Calculated properties

At the r²SCAN+rVV10 level, hexagonal Na$_{3}$Sr$_{3}$GaP$_{4}$ (space group P6$_{3}$mc) shows an elastic shear modulus of 26.6 GPa, a Young's modulus of 65.8 GPa, a Poisson ratio (ν) of 0.24, a D$_{calc}$ of 3.14 g/cm^3, a modulus of hydrostatic compression of 41.8 GPa and a universal elastic anisotropy index of 0.04.
According to r²SCAN+rVV10, TiAs2Te6 (space group C2/m) has an interband imaginary permittivity ε″ at 0.5 eV of 52, an interband imaginary permittivity ε″ at 0.75 eV of 30, an interband imaginary permittivity ε″ at 1 eV of 26, an interband imaginary permittivity ε″ at 1.25 eV of 30, an interband imaginary permittivity ε″ at 1.5 eV of 21 and an interband imaginary permittivity ε″ at 2 eV of 14.
At the r2SCAN level, BaRh3Cu2 (space group P6/mmm) shows a main component V$_{zz}$ of the EFG tensor at Ba of 5.38 ×10²¹ V/m², a η$_{Q}$(Ba) of 0.00, a Ba quadrupolar coupling magnitude of 30.7 MHz, a highest pure quadrupole resonance frequency of barium of 15.4 MHz, a main component V$_{zz}$ of the EFG tensor at Rh of -3.93 ×10²¹ V/m² and a η$_{Q}$(Rh) of 0.35.
According to r²SCAN shifted to the HSE06 gap, tetragonal CaAgAs (space group P4/nmm) has a refractive index at 589 nm (E ⊥ c) of 3.57 and a RI at 589 nm (along c) of 4.55.
According to r2SCAN, monoclinic Ba$_{2}$Sr$_{3}$Pd$_{2}$ (space group C2/m) has a number of electrons in occupied 5p states per Ba atom of 6.0, a mean energy of the filled barium 5p states measured from the Fermi level of -14.39 eV, a number of electrons in occupied 4d states per Pd atom of 9.7 and a mean energy of the filled palladium 4d states measured from the Fermi level of -2.78 eV.
At the r2SCAN level, orthorhombic calcium indate (space group Cmcm) shows a mean Bader charge on calcium atoms of 1.59 e, a mean Bader charge on indium atoms of 1.91 e and a mean Bader charge on oxygen atoms of -1.35 e.
According to HSE06, monoclinic CsMn$_{3}$O$_{6}$ (space group C2/m) has a largest unsigned sphere-projected magnetic moment among manganese sites of 3.32 μ_B.
At the r2SCAN level, orthorhombic Y$_{2}$IrPtGa$_{4}$ (space group Amm2) shows a V/N of 18.3 Å3/atom.
According to r2SCAN, monoclinic ZrTiMn$_{11}$ (space group Cm) has a second-order elastic constant C$_{11}$ of 165 GPa, a second-order elastic constant C$_{12}$ of 19.1 GPa, a second-order elastic constant C$_{13}$ of 34.4 GPa, a second-order elastic constant C$_{22}$ of 181 GPa, a second-order elastic constant C$_{23}$ of 26.1 GPa and a second-order elastic constant C$_{33}$ of 149 GPa.
At the r2SCAN level, tetragonal Y$_{2}$MgIr$_{3}$Ga$_{4}$ (space group P$\bar{4}$m2) shows an ω$_{p}$ of 4.32 eV, an RMS Fermi velocity of 5.16 ×10⁵ m/s, a ρ$_{0λ}$ product of 14.2 ×10⁻¹⁶ Ω m², a ħω_p,min of 2.05 eV, a maximum Drude plasma frequency of 5.09 eV and a product of resistivity and electron mean free path along the most favourable axis of 10.3 ×10⁻¹⁶ Ω m².
At the r2SCAN level, rhombohedral holmium oxyfluoride shows a m*$_{DOS}$ (electrons) of 5.2 mₑ, an effective conduction band density of states (300 K) of 3e+20 cm⁻³, an energy separation between the two lowest conduction bands of 1.65 eV, an effective mass (holes) of 2.8 mₑ, a hole DOS effective mass of 8.5 mₑ and a valence band effective density of states N$_{v}$ at 300 K of 6.3e+20 cm⁻³.
According to r²SCAN+U, NaNi2O4 (space group Pc) has an energy above the hull (EAH) of 8 meV/atom and a D$_{calc}$ of 4.42 g/cm^3.
According to HSE06, rhombohedral CsRb$_{2}$Ag$_{3}$P$_{2}$ (space group R$\bar{3}$m) has a calculated E$_{gap}$ of 1.92 eV.
At the r2SCAN level, tetragonal SnGeSi$_{2}$ (space group I$\bar{4}$2d) shows a mean Bader charge on tin atoms of 0.23 e, a mean Bader charge on germanium atoms of -0.28 e and a mean Bader charge on silicon atoms of 0.02 e.
According to r2SCAN, orthorhombic Ba$_{3}$Au$_{2}$Zn$_{2}$ (space group Immm) has an elastic shear modulus of 8.8 GPa, a Young's modulus of 23.9 GPa, a Poisson ratio (ν) of 0.37, a D$_{calc}$ of 7.04 g/cm^3, a modulus of hydrostatic compression of 29.1 GPa and a universal elastic anisotropy index of 0.36.
At the r2SCAN level, monoclinic Y$_{6}$Zn$_{2}$S (space group P2$_{1}$/c) shows an ω$_{p}$ of 1.32 eV, an RMS Fermi velocity of 1.90 ×10⁵ m/s, a ρ$_{0λ}$ product of 57.5 ×10⁻¹⁶ Ω m², a ħω_p,min of 0.90 eV, a maximum Drude plasma frequency of 1.72 eV and a product of resistivity and electron mean free path along the most favourable axis of 34.5 ×10⁻¹⁶ Ω m².
At the r2SCAN level, triclinic ZnTiSb$_{2}$O$_{6}$ (space group P1) shows a mean Bader charge on zinc atoms of 1.38 e, a mean Bader charge on titanium atoms of 2.26 e, a mean Bader charge on antimony atoms of 1.97 e and a mean Bader charge on oxygen atoms of -1.26 e.
At the r²SCAN+rVV10 level, rhombohedral CdZnSe$_{2}$ (space group R3m) shows a mean Bader charge on cadmium atoms of 0.79 e, a mean Bader charge on zinc atoms of 0.84 e and a mean Bader charge on selenium atoms of -0.82 e.
At the r²SCAN+rVV10 level, Tl2Cu2MnTe4 (space group C2/m) shows a Mn spin moment magnitude (with SOC) of 4.09 μ_B and a total spin magnetization with SOC of 3.88 μB per formula unit.
At the r²SCAN+rVV10 level, monoclinic Na$_{3}$Bi$_{2}$CrSe$_{6}$ (space group C2/m) shows a m*$_{DOS}$ (electrons) of 1.6 mₑ, an effective conduction band density of states (300 K) of 4.9e+19 cm⁻³, an energy offset of the next same-spin conduction band of 0.23 eV, a spin splitting between the conduction band edges of 0.68 eV, an effective mass (holes) of 1.0 mₑ and a hole DOS effective mass of 1.8 mₑ.
At the r2SCAN level, orthorhombic CaLa$_{2}$PdPt$_{2}$Sn$_{3}$ (space group Amm2) shows a reflectivity for light of wavelength 450 nm of 47 %, a reflectivity for light of wavelength 550 nm of 50 %, a reflectivity for light of wavelength 633 nm of 56 % and a reflectivity for light of wavelength 650 nm of 58 %.
At the r²SCAN+rVV10 level, Cs2ThPuS4 (space group P2/m) shows a V/N of 30.5 Å3/atom.
At the r²SCAN+rVV10 level, Cs2PaOBr5 (space group I4mm) shows a distance between the nearest protactinium and oxygen atoms of 1.83 Å, a distance between the nearest protactinium and bromine atoms of 2.78 Å and a distance between the nearest cesium and bromine atoms of 3.81 Å.
At the r2SCAN level, trigonal Mg$_{2}$Pt$_{3}$Al (space group P$\bar{3}$m1) shows a real part of the relative permittivity at 633 nm of -8.0 and an imaginary relative permittivity (2nk) at 633 nm of 11.